When a neutral Zn-on-Ga antisite defect in rhombohedral intermetallic Zr₂ZnGa₃ (space group R3̄m) (24-atom cell) is calculated with hybrid DFT (HSE06), the DOS within ~0.4 eV of E_F is 0.404 states/eV per atom.